Computed values

## unfunctionalized AlN(10-10), ordered monolayer of the phosphonic acid C10H6F17O3P (R-PO(OH)2 → RPO3H* + H*, R = 1H,1H,2H,2H-perfluorodecyl, H* on a surface anion), surface density 3.24 molecules per nm², 1 in each cell
r²SCAN+rVV10 on rev-vdW-DF2 geometries results
remark: this kind of calculation missed its lab check; such changes were mostly too negative; protons moved, so the layer isn't quite the equation's product
change in work function on coating (the step in the vacuum level, with no band bending): 2.78 eV

## bare rutile SnO2(110), ordered monolayer of the phosphonic acid C4H11O3P (R-PO(OH)2 → RPO3H* + H*, R = butyl, H* on a surface anion), 4.66 molecules per nm², 2 per cell
rev-vdW-DF2 results
remark: this kind of calculation missed its lab check; sensitive to the slab's thickness; such changes were mostly too negative; not every molecule is bonded to the surface; protons moved, so the layer isn't quite the equation's product
change in work function on coating (the step in the vacuum level, with no band bending): -2.18 eV

## (111) face of bare gold, ordered monolayer of the amine C6H7N (R-NH2 → RNH2*, R = phenyl), surface density 4.58 molecules per nm², 2 in each cell
BEEF-vdW on rev-vdW-DF2 geometries results
remark: this kind of calculation missed its lab check; such changes were mostly too negative; without the herringbone reconstruction; no molecule is bonded to the surface
change in work function on coating: -0.54 eV

## (110) face of bare tantalum, ordered monolayer of the phosphonic acid C10H6F17O3P (R-PO(OH)2 → RPO3* + H2, R = 1H,1H,2H,2H-perfluorodecyl), surface density 3.72 molecules per nm², 2 in each cell
BEEF-vdW on rev-vdW-DF2 geometries results
remark: this kind of calculation missed its lab check; such changes were mostly too negative
change in work function on coating: -0.88 eV